Calculated properties

crystal	system	method	remark	change in adsorbate binding energy from the clean surface (positive = weakened, negative = strengthened) [eV]
adsorbed O atom on O-precovered Mo(110), precoverage 11.4 × 10¹⁴ cm⁻²	supercell area of 1.75 nm²	optB88-vdW//rev-vdW-DF2	the same calculation in rev-vdW-DF2 missed its lab check on clean surfaces; the layer rearranges into a lower form than its reference; the clean surface's cell may differ in width	0.85
AlH(CH3)2 adsorbed on Al-terminated θ-CuAl2(001) precovered with 2.2 acac per nm²	1.83 nm² cell, acac: acetylacetonate	RPBE//rev-vdW-DF2	the same calculation in rev-vdW-DF2 missed its lab check on clean surfaces; the surface itself rearranges; the layer rearranges into a lower form than its reference; the clean surface's cell may differ in width	0.60
H2 on Ir(111) with 1.2 preadsorbed MeCp ligands per nm²	supercell area of 1.61 nm²	rev-vdW-DF2	this method missed its lab check on clean surfaces; the clean surface's cell may differ in width	-0.04
H2 on Al/Ni-terminated NiAl(110) in the presence of preadsorbed chlorine (7.5 × 10¹⁴ atoms/cm²)	supercell area of 0.94 nm²	r²SCAN+rVV10//rev-vdW-DF2	the same calculation in rev-vdW-DF2 missed its lab check on clean surfaces; it binds differently on the clean surface	-0.37
atomic H adsorbed on Ru(0001) precovered with 7.5 H per nm²	1.59 nm² cell	r²SCAN+rVV10//rev-vdW-DF2	the same calculation in rev-vdW-DF2 missed its lab check on clean surfaces; the clean surface's cell may differ in width	0.07
H adatom on acetylacetonate-covered Rh(111) (1.3 ligands nm⁻²)	1.57 nm² cell, acac: acetylacetonate	rev-vdW-DF2	this method missed its lab check on clean surfaces; the clean surface's cell may differ in width	0.01
Ti(cyclo[CCHCHCHCH]) adsorbed on Si-terminated C54-TiSi2(111) precovered with 2.2 Ti(Cp) per nm²	supercell area of 1.82 nm²	RPBE//rev-vdW-DF2	the same calculation in rev-vdW-DF2 missed its lab check on clean surfaces; the clean surface's cell may differ in width	1.42
Co(acac)2 adsorbed on Si-terminated CoSi2(111) precovered with 4.0 Si per nm²	1.49 nm² cell, acac: acetylacetonate	r²SCAN+rVV10//rev-vdW-DF2	the same calculation in rev-vdW-DF2 missed its lab check on clean surfaces; may be bound too weakly, as this method favours another spin; it binds differently on the clean surface	-0.10